DFT results

Crystal	Symmetry	System	Method	Result
rubidium vanadium arsenide Rb2VAs2	#72	Nb_V, 1-in-6 replacement	r2SCAN	lattice constant a 7.525 Å; lattice constant b 13.94 Å; lattice constant c 6.334 Å; mean distance from the doped site to its 4 nearest neighbours 2.493 Å; change in volume per atom 1.178 %
Y3Sc2In3N8	C2/m	-	r2SCAN	lattice constant a 21.98 Å; lattice constant b 3.355 Å; lattice constant c 5.692 Å
Ca2Nb2O7 (calcium pyroniobate)	#12	Bi_Ca, 1-in-6 replacement	r2SCAN	lattice constant a 6.745 Å; lattice constant b 9.726 Å; lattice constant c 5.507 Å; mean distance from the doped site to its 6 nearest neighbours 2.373 Å; change in volume per atom 0.828 %
zirconium copper arsenide Zr2CuAs4	#115	-	r2SCAN	lattice constant a 3.759 Å; lattice constant c 9.183 Å
Ni3AuInBi intermetallic	#156	-	r2SCAN	lattice constant a 4.444 Å; lattice constant c 5.461 Å; density 12.39 g/cm³; mean distance to the nearest neighbour 2.637 Å; shortest distance between two atoms 2.621 Å
InBa2SbO6	#225	Hg_In, 1-in-4 replacement	r2SCAN	lattice constant a 8.337 Å; mean distance from the doped site to its 6 nearest neighbours 2.234 Å; change in volume per atom 1.495 %
Ti4Al intermetallic	#15	Sn_Al, 1-in-6 replacement	r2SCAN	lattice constant a 7.172 Å; lattice constant b 13.34 Å; lattice constant c 4.481 Å; mean distance from the doped site to its 13 nearest neighbours 2.980 Å; change in volume per atom 1.060 %
YPdSn intermetallic	#189	Zr_Y, Zr doping level: 11.1%	r2SCAN	lattice constant a 7.477 Å; lattice constant c 3.988 Å; mean distance from the doped site to its 11 nearest neighbours 3.099 Å; change in volume per atom -1.089 %
Ga2Al2NP3	Pm	Si substituting for Al (site 1 of 4), 1 in 8	r2SCAN	lattice constant a 7.408 Å; lattice constant b 3.678 Å; lattice constant c 10.32 Å; mean distance from the doped site to its 4 nearest neighbours 2.228 Å; change in volume per atom -0.682 %
hafnium palladium silicide HfPdSi	#62	Ni_Pd, Ni doping level: 12.5%	r2SCAN	lattice constant a 6.557 Å; lattice constant b 3.850 Å; lattice constant c 7.524 Å; mean distance from the doped site to its 12 nearest neighbours 2.776 Å; change in volume per atom -1.196 %
scandium chromium oxide ScCrO4	#141	-	r2SCAN	lattice constant a 6.768 Å; lattice constant c 6.069 Å; density 3.845 g/cm³; mean distance to the nearest neighbour 1.762 Å; shortest distance between two atoms 1.687 Å
ZnK2Ge2O6	#20	Al_Zn, 1-in-4 replacement	r2SCAN	lattice constant a 6.463 Å; lattice constant b 9.702 Å; lattice constant c 10.87 Å; mean distance from the doped site to its 4 nearest neighbours 1.773 Å; change in volume per atom 0.723 %
BaSi2 (barium disilicide)	#62	Ir_Si (site 2 of 3), 1-in-16 replacement	PBEsol	lattice constant a 8.650 Å; lattice constant b 6.658 Å; lattice constant c 11.49 Å; mean distance from the doped site to its 3 nearest neighbours 2.450 Å; change in volume per atom -0.505 %
Ta2Se8ICl	P1	-	r²SCAN+D3(BJ)	lattice constant a 6.562 Å; lattice constant b 7.168 Å; lattice constant c 7.552 Å; density 6.237 g/cm³; mean distance to the nearest neighbour 2.547 Å; mean distance from Ta to its 8 nearest neighbours 2.646 Å
TiLaNO2	#24	-	r2SCAN	lattice constant a 5.615 Å; lattice constant b 5.631 Å; lattice constant c 7.784 Å
Mg2TaPd9 intermetallic	#123	-	r2SCAN	lattice constant a 3.925 Å; lattice constant c 11.86 Å